Simulation summary

According to B3LYP-D4/C-PCM, the third intermediate in the aqueous cleavage of the Si-N bond of Si(OH)3-NH2 (a cluster model of silicon nitride) by F⁻ (2 further explicit waters, etchant at 1 mol/L, associative path; at this point: adduct) has a Si-N distance (bond to the leaving group) of 2.021 Å, a Si-F distance (new bond) of 1.743 Å and an angle between the new bond and the bond to the leaving group of 171 degrees. At the B3LYP-D4/C-PCM level, the fourth transition state in the aqueous cleavage of the Si-N bond of Si(NH2)(OH)2-NH2 (a cluster model of silicon nitride) by F⁻ (3 further explicit waters, etchant at 1 mol/L, associative path; at this point: Si-N breaks) shows a Si-N distance (bond to the leaving group) of 2.482 Å and a magnitude of the imaginary frequency of 128 cm-1. According to B3LYP-D4/C-PCM, the fourth intermediate in the aqueous cleavage of the Si-N bond of Si(NHSiH3)2F-NHSiH3 (a cluster model of silicon nitride) by F⁻ (3 further explicit waters, etchant at 1 mol/L, associative path; at this point: adduct) has a Si-N distance (bond to the leaving group) of 2.142 Å, a Si-O distance (new bond) of 1.750 Å and an angle between the new bond and the bond to the leaving group of 86 degrees. According to B3LYP-D4/C-PCM, the second transition state in the aqueous cleavage of the Si-N bond of SiF2-NH in the ring SiF2NH(SiH2NH)2 (a cluster model of silicon nitride) by OH⁻ (3 further explicit waters, etchant at 1 mol/L, associative path; at this point: H transfer) has a Si-N distance (bond to the leaving group) of 1.930 Å and a magnitude of the imaginary frequency of 994 cm-1. At the B3LYP-D4/C-PCM level, the second TS in the Si-N bond-breaking reaction of the SiBN model cluster Si(NH₂)₃-NHBH₂ with OH⁻(aq) (3 further explicit waters, etchant at 1 mol/L, associative path; at this point: Si-N breaks and H transfer) shows a Si-N distance (bond to the leaving group) of 2.584 Å and a magnitude of the imaginary frequency of 161 cm-1. At the B3LYP-D4/C-PCM level, the intermediate in the aqueous cleavage of the Si-N bond of Si(CH3)(OH)2-NHSiH3 (a cluster model of SiCN) by water (helped by H3PO4) (3 further explicit waters, etchant at 1 mol/L, associative path; at this point: adduct) shows a Si-N distance (bond to the leaving group) of 2.017 Å. According to B3LYP-D4/C-PCM, the second transition state in the aqueous cleavage of the Si-N bond of Si(NH2)-NH at a corner of the cage Si4(NH)6, whose other corners bear H (a cluster model of silicon nitride) by water (3 further explicit waters, in pure water, associative path; at this point: Si-N breaks) has a Si-N distance (bond to the leaving group) of 2.320 Å and a magnitude of the imaginary frequency of 171 cm-1. At the B3LYP-D4/C-PCM level, the first transition state in the aqueous cleavage of the Si-N bond of Si(NH2)2F-NH2 (a cluster model of silicon nitride) by water (3 further explicit waters, in pure water, associative path; at this point: Si-O forms) shows a Si-N distance (bond to the leaving group) of 1.740 Å, a magnitude of the imaginary frequency of 111 cm-1, a Si-O distance (forming bond) of 2.357 Å and an angle between the forming bond and the bond to the leaving group of 82 degrees. According to B3LYP-D4/C-PCM, the intermediate in the aqueous cleavage of the Si-N bond of Si(NH2)3-N(SiH3)2 (a cluster model of silicon nitride) by F⁻ (3 further explicit waters, etchant at 1 mol/L, associative path; at this point: adduct) has a Si-N distance (bond to the leaving group) of 1.793 Å, a Si-F distance (new bond) of 1.809 Å and an angle between the new bond and the bond to the leaving group of 87 degrees. At the B3LYP-D4/C-PCM level, the third transition state in the aqueous cleavage of the Si-N bond of Si(OH)3-NHSiF3 (a cluster model of silicon nitride) by HF with H3O⁺ (3 further explicit waters, etchant at 1 mol/L, its parts already together, associative path; at this point: H transfer) shows a Si-N distance (bond to the leaving group) of 1.829 Å and a magnitude of the imaginary frequency of 922 cm-1. At the B3LYP-D4/C-PCM level, transition state 3 for aqueous-phase rupture of the Si–N bond by H₂PO₄⁻ in a Si(NH₂)₃-N(SiH₃)₂ cluster representing silicon nitride (3 further explicit waters, etchant at 1 mol/L, associative path; at this point: Si-N breaks) shows a Si-N distance (bond to the leaving group) of 2.491 Å and a magnitude of the imaginary frequency of 139 cm-1. At the B3LYP-D4/C-PCM level, the second transition state in the aqueous cleavage of the Si-N bond of Si(OH)3-NH2 (a cluster model of silicon nitride) by acetic acid (3 further explicit waters, etchant at 1 mol/L, associative path; at this point: Si-N breaks) shows a Si-N distance (bond to the leaving group) of 2.590 Å and a magnitude of the imaginary frequency of 89 cm-1. According to B3LYP-D4/C-PCM, the second transition state in the aqueous cleavage of the Si-N bond of Si(OH)3-NH2 (a cluster model of silicon nitride) by F⁻ (3 further explicit waters, etchant at 1 mol/L, associative path; at this point: H transfer) has a Si-N distance (bond to the leaving group) of 1.852 Å and a magnitude of the imaginary frequency of 989 cm-1. At the B3LYP-D4/C-PCM level, the fourth transition state in the aqueous cleavage of the Si-N bond of Si(NH2)2(OH)-NHSiH3 (a cluster model of silicon nitride) by two HF (3 further explicit waters, etchant at 1 mol/L, its parts already together, associative path; at this point: H transfer) shows a Si-N distance (bond to the leaving group) of 1.892 Å and a magnitude of the imaginary frequency of 804 cm-1. At the B3LYP-D4/C-PCM level, the first transition state in the aqueous cleavage of the Si-N bond of SiH2(NH2)-NHSiH3 (a cluster model of hydrogen-rich nitride or polysilazane) by OH⁻ (3 further explicit waters, etchant at 1 mol/L, associative path; at this point: Si-O forms and H transfer) shows a Si-N distance (bond to the leaving group) of 1.734 Å, a magnitude of the imaginary frequency of 207 cm-1, a Si-O distance (forming bond) of 2.307 Å and an angle between the forming bond and the bond to the leaving group of 79 degrees. At the B3LYP-D4/C-PCM level, the second transition state in the aqueous cleavage of the Si-N bond of Si(NH2)2(OH)-NHSiH3 (a cluster model of silicon nitride) by water (helped by ethylenediamine) (3 further explicit waters, etchant at 1 mol/L, associative path; at this point: H transfer) shows a Si-N distance (bond to the leaving group) of 1.751 Å and a magnitude of the imaginary frequency of 1015 cm-1. According to B3LYP-D4/C-PCM, the third transition state in the aqueous cleavage of the Si-N bond of Si(OH)3-NH2 (a cluster model of silicon nitride) by water (helped by ethylenediamine) (3 further explicit waters, etchant at 1 mol/L, associative path; at this point: Si-N breaks) has a Si-N distance (bond to the leaving group) of 2.435 Å and a magnitude of the imaginary frequency of 196 cm-1. According to B3LYP-D4/C-PCM, the third intermediate in the aqueous cleavage of the Si-N bond of Si(NHSiH3)F2-NHSiH3 (a cluster model of silicon nitride) by F⁻ (3 further explicit waters, etchant at 1 mol/L, associative path; at this point: adduct) has a Si-N distance (bond to the leaving group) of 2.062 Å, a Si-O distance (new bond) of 1.752 Å and an angle between the new bond and the bond to the leaving group of 89 degrees. At the B3LYP-D4/C-PCM level, the second intermediate in the aqueous cleavage of the Si-N bond of Si(NH2)2F-NHSiH3 (a cluster model of silicon nitride) by HF with acetic acid (3 further explicit waters, etchant at 1 mol/L, its parts already together, associative path; at this point: adduct) shows a Si-N distance (bond to the leaving group) of 1.708 Å. According to B3LYP-D4/C-PCM, the first transition state for Si-N bond cleavage in the silicon nitride cluster model Si(NH₂)₂(OH)-N(SiH₃)₂ by HF in water (3 further explicit waters, etchant at 1 mol/L, associative path; at this point: Si-F forms) has a Si-N distance (bond to the leaving group) of 1.712 Å, a magnitude of the imaginary frequency of 75 cm-1, a Si-F distance (forming bond) of 2.666 Å and an angle between the forming bond and the bond to the leaving group of 82 degrees. According to B3LYP-D4/C-PCM, the first saddle point along the path for aqueous-phase Si–N cleavage by OH⁻ in a Si(NHSiH₃)(NH₂)₂–NHSiH₃ cluster representing silicon nitride (3 further explicit waters, etchant at 1 mol/L, associative path; at this point: Si-O forms) has a Si-N distance (bond to the leaving group) of 1.731 Å, a magnitude of the imaginary frequency of 138 cm-1, a Si-O distance (forming bond) of 2.527 Å and an angle between the forming bond and the bond to the leaving group of 77 degrees. At the B3LYP-D4/C-PCM level, the second transition state in the aqueous cleavage of the Si-N bond of Si(OH)2-NH in the ring Si(OH)2NH(SiH2NH)2 (a cluster model of silicon nitride) by water (helped by H3PO4) (3 further explicit waters, etchant at 1 mol/L, associative path; at this point: H transfer) shows a Si-N distance (bond to the leaving group) of 1.736 Å and a magnitude of the imaginary frequency of 572 cm-1. At the B3LYP-D4/C-PCM level, the first transition state (TS1) in the aqueous reaction of H2O with Si(CH₃)(OH)₂-NHSiH₃ (SiCN model cluster, Si-N bond cleavage) (3 further explicit waters, in pure water, associative path; at this point: Si-O forms and H transfer) shows a Si-N distance (bond to the leaving group) of 1.999 Å, a magnitude of the imaginary frequency of 782 cm-1, a Si-O distance (forming bond) of 2.047 Å and an angle between the forming bond and the bond to the leaving group of 173 degrees. According to B3LYP-D4/C-PCM, the first intermediate in the aqueous cleavage of the Si-N bond of Si(OH)2-NH in the ring Si(OH)2NH(SiH2NH) (a cluster model of silicon nitride) by acid hydrolysis with H3O⁺ (3 further explicit waters, etchant at 1 mol/L, associative path; at this point: adduct) has a Si-N distance (bond to the leaving group) of 1.725 Å. At the B3LYP-D4/C-PCM level, the first intermediate in the aqueous cleavage of the Si-N bond of Si(NHSiH3)2(OH)-NHSiH3 (a cluster model of silicon nitride) by HF (3 further explicit waters, etchant at 1 mol/L, associative path; at this point: adduct) shows a Si-N distance (bond to the leaving group) of 1.732 Å, a Si-F distance (new bond) of 1.722 Å and an angle between the new bond and the bond to the leaving group of 91 degrees. At the B3LYP-D4/C-PCM level, the third intermediate in the aqueous cleavage of the Si-N bond of Si(NH2)2F-NHSiH3 (a cluster model of silicon nitride) by water (2 further explicit waters, in pure water, associative path; at this point: adduct) shows a Si-N distance (bond to the leaving group) of 1.965 Å, a Si-O distance (new bond) of 1.640 Å and an angle between the new bond and the bond to the leaving group of 93 degrees. According to B3LYP-D4/C-PCM, the second intermediate in the aqueous cleavage of the Si-N bond of SiF3-N(SiH3)2 (a cluster model of silicon nitride) by HF with H3PO4 (3 further explicit waters, etchant at 1 mol/L, its parts already together, associative path; at this point: adduct) has a Si-N distance (bond to the leaving group) of 1.939 Å. According to B3LYP-D4/C-PCM, the third transition state in the aqueous cleavage of the Si-N bond of SiF3-NH2 (a cluster model of silicon nitride) by HF with H3O⁺ (3 further explicit waters, etchant at 1 mol/L, its parts already together, associative path; at this point: Si-N breaks and 2 H transfers) has a Si-N distance (bond to the leaving group) of 2.821 Å and a magnitude of the imaginary frequency of 146 cm-1. At the B3LYP-D4/C-PCM level, the first transition structure for scission of the Si-N bond of Si(CH₃)(NH₂)₂-NHSiH₃, a molecular model of SiCN, by the F⁻ ion in water (3 further explicit waters, etchant at 1 mol/L, associative path; at this point: Si-F forms) shows a Si-N distance (bond to the leaving group) of 1.742 Å, a magnitude of the imaginary frequency of 127 cm-1, a Si-F distance (forming bond) of 2.313 Å and an angle between the forming bond and the bond to the leaving group of 80 degrees. At the B3LYP-D4/C-PCM level, the first transition state in the aqueous cleavage of the Si-N bond of Si(NHSiH3)2(OH)-NHSiH3 (a cluster model of silicon nitride) by H2F3⁻ (3 further explicit waters, etchant at 1 mol/L, associative path; at this point: Si-F forms) shows a Si-N distance (bond to the leaving group) of 1.848 Å, a magnitude of the imaginary frequency of 91 cm-1, a Si-F distance (forming bond) of 2.434 Å and an angle between the forming bond and the bond to the leaving group of 74 degrees. At the ωB97X-D3(BJ) level, the transition state of the gas-phase ligand exchange Mo((CH3)3CN)2(N(CH3)2)2 + Si2H6 → MoH((CH3)3CN)2(N(CH3)2) + CH3N(CH3)SiH2SiH3 (singlet path) shows a Si-N distance (forming bond) of 1.94 Å and a Si-N Mayer bond order (forming bond) of 0.63. At the ωB97X-D3(BJ) level, the transition state of the gas-phase reaction Si(CH3)3(NHSi(CH3)3) + Si(CH3)(OSiH3)3 → Si(CH3)4 + Si(CH3)3(NHSi(OSiH3)3) (singlet path; second reactant: a molecular model of a methyl; surface modeled: a low-k organosilicate) shows a Si-N distance (forming bond) of 1.79 Å and a Si-N Mayer bond order (forming bond) of 0.88.